We ran SevenNet-l3i5 (machine-learned potential) on cobalt-site aluminum (AlCo) in CoAuSn6 in R-3 (1 out of 4) and found that its substitution energy is 0.72 eV.